optB88-vdW//rev-vdW-DF2 run on C2H4(a) → CH2CH(a) + H(a) on the Ir(211) facet (remark: the same calculation in rev-vdW-DF2 missed its lab check) finished: activation barrier from the adsorbed reactant = 0.34 eV, energy of the transition state relative to the gas-phase reactant = -1.60 eV
r²SCAN ΔSCF on r²SCAN+rVV10 geometries run on O-terminated TiN(111) (1 ML of O on the sites of the next N layer, with H on one third of the O atoms), N atom (in a molecule with no bond to the surface; bonded to H and 3 C; donating an H bond to O) of intact adsorbed NMe3, adsorbed at an areal density of 1.08/nm² (remark: not checked against measurements; an idealized termination) finished: initial-state part of the N 1s shift (relative to N bonded to 3 C in gaseous NMe3, after adding the adsorbate-free surface's work function) = 3.06 eV
r²SCAN+rVV10 run on substitutional cerium at the Hf site in the 180° polarization domain wall lying on (100) in Pca2_1 HfO2, unflipped tetragonal distortion, zero polar-layer shift across the wall, q = 0, defect at x = 0, y = 0, z = 0 of the nonpolar parent cell, areal density 1/(51 Å²) on the wall, wall migration with oxygen remaining in the same tetrahedral hole (remark: not checked against measurements; depends on the cell's width) finished: barrier for the same area of wall without the defect = 0.308 eV
HSE06 ΔSCF run on SiO2 layer on the 4H-SiC(11-20) surface, Si atom (bonded to 3 C at 1.86 to 1.99 Å; 1.8 Å from the defect's centre; 2.4 Å into the 4H-SiC from the interface) at a C vacancy (charge 0; 3.8 Å into the 4H-SiC from the interface) in a stack (remark: atoms' shifts narrowly missed their lab check; one small model of the interface; the frozen core made Si's shifts 12% too large in test molecules) finished: core-level Si 2p binding-energy shift (relative to the same atom without the defect) = -0.43 eV
HISS run on sinoite (Si2N2O), V_{Si}, net magnetization 1 μB (q = +1), 0 μB (q = 0) (remark: this method missed its lab check) finished: transition level above valence band (+1/0) = 1.71 eV, transition level below conduction band (+1/0) = 5.72 eV
DFT-r2SCAN run on In2O3 in the amorphous phase, O atom (bonded to 3 In; 3.26 Å from the defect) at an O vacancy holding two H (charge +2; as one H on metal and a hydroxyl; the missing O was bonded to 4 In; nearest metals In at 2.1 Å, In at 2.5 Å, In at 2.8 Å, In at 2.9 Å and In at 3.5 Å) (remark: not checked against measurements; a learned potential made the glass; without the cell's charged background, about 0.2 eV higher per unit of positive charge; with the core hole its sign may differ) finished: initial-state O 1s binding-energy shift (relative to its element's mean in the defect-free film) = 0.02 eV, initial-state O 1s binding-energy shift (relative to the same atom without the defect) = 0.10 eV
transition-state theory on rev-vdW-DF2//r²SCAN+rVV10 run on Ru(0001) surface covered by disordered RuO2 with 3.8 OH/nm² (Ru native-oxide model), MoCl5 adsorbed on a full inhibitor layer of (dimethylamino)trimethylsilane (bound by SiMe3(NMe2) + H* → SiC3H9* + C2H7N; 2.5 per nm²), less one molecule per cell,, 1.57 nm² slab cell, gas phase at 10 Pa (remark: not checked against measurements; its electronic state is in doubt; one patch of a glass that a learned potential made; with estimated vibrations) finished: log10 of the equilibrium fractional coverage by the intact molecule, ignoring reactions (400 °C) = -3.8
transition-state theory on rev-vdW-DF2 on r²SCAN+rVV10 geometries run on porous low-k organosilicate glass (SiCOH) with two methyl groups per three Si atoms (simulated as Si27C18O45H54), one CO2 molecule (remark: not checked against measurements; the glass is a bond-switching model; may hold only below about 10^5 Pa; uncertain by an order of magnitude or more; a real film may be far more permeable; in some cells the gas only turns or shifts at the saddle, or the top is approximate, as no saddle converged, or a lower path may be missing, or one of the path's saddles is unconfirmed, so the barrier may be too low) finished: log10 of the permeability in mol/(m s Pa) (dilute gas, 25 °C, median over 5 cells) = -11.5
CCSD(T)//ωB97X-D3(BJ) run on gas-phase oxidative addition IrCp(CO) + H2O → IrHCp(OH)(CO) (remark: the same calculation in ωB97M-V missed its lab check on transition metals' reaction enthalpies; strong spin-orbit coupling is left out) finished: reaction enthalpy at 298 K = -136.0 kJ/mol
PBEsol + Landauer transport run on Σ3 (112) symmetric tilt grain boundary about the [1-10] axis in CsCl-type RuAl, with Mo substituting for Ru, 1.15 solute atoms/nm² (remark: the same calculation in r2SCAN missed its lab check on pure metals' clean boundaries; may not be converged) finished: specific resistance added to the clean boundary's = 0.15 fΩ m², specific resistance = 0.772 fΩ m², mean electron reflection probability = 51.3 %, Landauer conductance per area = 0.6648 ×10¹⁵ S/m²
scalar-relativistic Hartree-Fock run on isolated system of one neutral rubidium atom and one neutral cadmium atom, lowest state found, impact parameter b = 0, vs. Ecm (remark: not checked against measurements) finished: distance of closest approach (at 1000 eV) = 0.679 Å, distance of closest approach (at 3000 eV) = 0.4775 Å
DD-r²SCAN run on m-ZrO2, H_{i}-V_{O}, ground-state structure at each charge state q (remark: not checked against measurements) finished: relaxation volume (charge -1, Fermi level at the valence band top) = 2.6 Å³, relaxation volume (charge -1, Fermi level at the conduction band bottom) = 2.3 Å³, slope of the formation energy with tensile biaxial strain in the (001) plane (charge -1, Fermi level at the valence band top) = -71 meV/%, slope of the formation energy with tensile strain under uniaxial stress along [100] (charge -1, Fermi level at the valence band top) = -85 meV/%
HSE06 on r²SCAN geometries run on amorphous Ga-Zn-O with Ga:Zn = 1:1, O atom (neighbours Ga at 1.81 Å (which has 4 O), Zn at 1.86 Å (3 O), Zn at 1.96 Å (4 O); 2.75 Å from the defect) at an O vacancy holding one H (charge +1; as H on metal; the missing O was bonded to 2 Ga and 2 Zn; nearest metals Ga at 1.8 Å, Zn at 2.0 Å, Ga at 2.5 Å, Zn at 2.7 Å and Zn at 2.9 Å) (remark: such values missed their lab check; a learned potential made the glass) finished: quadrupole coupling C_Q of ¹⁷O = 5.55 MHz, field-gradient asymmetry η = 0.54
rev-vdW-DF2//r²SCAN+rVV10 run on hydroxylated β-Ga2O3(010) slab with initial terminal and bridging OH densities of 5.8 and 5.8 nm⁻², respectively, and Cl in place of 11.6 OH per nm², removal of one surface atom as GaCl3(g), surface unit cell of 1.37 nm² (remark: not checked against measurements; a rebuilt layer, which a real surface needn't reach; an upper bound) finished: removal energy (at the easiest site found, with any ligands taken from the surface) = 1.44 eV
transition-state theory on r²SCAN+rVV10 run on bare Cu(111) surface, reaction [C2H3O2]* + Hf(MeCp)2Me(OMe) → Me* + [C2H3O2]Hf(MeCp)2(OMe)* (Hf(MeCp)2Me(OMe) = methoxo(methyl)bis(methylcyclopentadienyl)hafnium) at a full inhibitor layer of acetic acid (bound by AcOH → C2H3O2* + ½ H2; 6.7 per nm²), 1.48 nm² slab cell, gas phase at 10 Pa (remark: not checked against measurements; a higher saddle may lie on the way; a product has no bond to the surface, and might desorb; an unconfirmed saddle; with estimated vibrations) finished: log10 of the reverse rate constant in s⁻¹ (250 °C) = -14.4
DD-r²SCAN run on quartz (SiO2) (space group P3221), H_{i}-Mg_{Si}, net magnetization 1 μB (q = -2), 0 μB (q = -3) (remark: one charge is never the lowest (negative U); the pair isn't bound at some charges; an unsure charge correction; such values missed their lab check) finished: vertical photoionization energy (electron release from charge -3) = 6.00 eV, vertical emission energy if radiative (hole capture at charge -3) = 4.58 eV